First-principles data

compound	symmetry	case	functional	remark	result
Ir1 O2	P4_2/mnm	point defect Ar_i, lowest-energy site, Ar coordinated by 6 O and 6 Ir, relative to Ar gas	PBEsol on rescaled r²SCAN geometries	not checked against measurements	dissolution energy neglecting zero-point vibrations 8.65 eV; solution energy including r2SCAN zero-point energy 8.72 eV
Si2 Zr1	Cmcm	oxygen trapped by the zirconium vacancy, O neighboring 2 Si, incl. Zr vacancy formation, μ_O from O2(g), μ_Zr from pure Zr	PBEsol on rescaled r²SCAN geometries	not checked against measurements	dissolution energy neglecting zero-point vibrations 1.70 eV; solution energy including r2SCAN zero-point energy 1.74 eV
added Ni atom in a-ZrSiO4	-	net charge 0, mean of per-cell minimum-energy sites	DD-PBE0 on r²SCAN geometries	not checked against measurements; a learned potential made the glass	E_sol (ref. free Ni atom) -1.65 eV
Al1 Rh1	Pm-3m	point defect Cu_Al	RPBE on r²SCAN geometries	not checked against measurements	solution energy of Cu relative to bulk Cu and bulk Al 1.30 eV
amorphous TiSi2O6	-	one Ar atom, at one cell's lowest site, centred 3.07 Å from the nearest atom of the undisturbed glass, closest contact Ar to O 3.14 Å	r²SCAN on r²SCAN+rVV10 geometries	not checked against measurements; a learned potential made the glass	solution energy (relative to the free gas, negative if bound) -0.06 eV
B2 Ta1	P6/mmm	point defect Mn_B	PBEsol on r²SCAN geometries	not checked against measurements	solution energy of Mn relative to bulk Mn and bulk B 1.28 eV
C1 Ta1	Fm-3m	point defect Be_Ta	PBEsol on r²SCAN geometries	not checked against measurements	solution energy of Be relative to bulk Be and bulk Ta 3.05 eV
Al1 C1 V2	P6_3/mmc	point defect Ca_Al	DFT (r2SCAN)	not checked against measurements	solution energy of Ca relative to bulk Ca and bulk Al 3.16 eV
Ni2 Si1	Pnma	point defect Ti_Si	PBEsol on r²SCAN geometries	not checked against measurements	solution energy of Ti relative to bulk Ti and bulk Si 0.70 eV
C1 Ta2	P-3m1	point defect Zr_Ta	optB86b-vdW on r²SCAN geometries	not checked against measurements	solution energy of Zr relative to bulk Zr and bulk Ta 0.19 eV
Ru2Al3	I4/mmm	Pd on Al's site, the lowest of the inequivalent sites, rich limits set by the pure elements or spontaneous vacancies, ignoring other compounds	RPBE on r²SCAN geometries	not checked against measurements	solution energy of Pd under Ru-rich conditions, relative to bulk Pd 0.41 eV; solution energy of Pd under Al-rich conditions, relative to bulk Pd 1.53 eV
Rh1 Si1	Pnma	point defect Ag_Si	PBEsol on r²SCAN geometries	not checked against measurements	solution energy of Ag relative to bulk Ag and bulk Si 3.48 eV